Cu2HgSnSe2Te2 in Fmm2, +0.5% uniaxial strain along [010] | r²SCAN | lowest zone-center optical phonon frequency (negative if imaginary): 31.31 cm^-1
NbTaCN in Pmm2 | HSE | density of states within about 0.2 eV of the Fermi energy: 0.431 states/eV per atom | average Fermi velocity: 4.497 10⁵ m/s